First-principles data

| Compound | Space group | Case | Theory | Result |
|---|---|---|---|---|
| Ba6Sr5CaMg4 | #12 | - | BEEF-vdW | density of states within about 0.4 eV of the Fermi level 1.296 states/eV per atom |
| Zn7Al | #225 | - | DFT-PBEsol | density of states within about 0.2 eV of the Fermi level 0.277 states/eV per atom; shear modulus (Hill average) 30.47 GPa; Young's modulus (Hill average) 81.86 GPa; elastic constant C11 151.6 GPa; elastic constant C12 54.94 GPa; elastic constant C44 22.17 GPa |
| SrPdPb3 | #107 | - | PET-OMat-S (machine-learned potential) | bulk modulus 43 GPa |
| InGa7Se7S | #156 | +2% biaxial strain in the (0001) plane | rev-vdW-DF2 | energy relative to the unstrained cell 5.847 meV/atom; mean in-plane stress, positive in tension 1.896 GPa |
| ZnAl4As4S | #160 | -1.2% biaxial strain in the (0001) plane | hybrid DFT (HSE06) | volume 22.0 Å³ per atom |
| In2Ga3As3Sb2 | #160 | -0.75% uniaxial strain along [0001] | optPBE-vdW | calculated band gap 0.00 eV |
| Na4Y2ScInS8 | #12 | - | DFT (r2SCAN) | hole mass (harmonic mean over directions) 0.589 m_e |
| MnZn3Te4 | #160 | spins parallel | DFT-PBEsol | magnetic moment 0.62 μB per atom |